Compound  Symmetry  Case  Functional  Surface energy per unit area [J m-2]
CaInF6  Fm-3m  (001) surface, 17.2 Å film  PET-MAD-S 1.6 (machine-learned potential)  0.4
Pd₄Ag  Immm  (001)-oriented surface, 20.8 Å thick film  MACE-MPA-0 (machine-learned potential)  1.5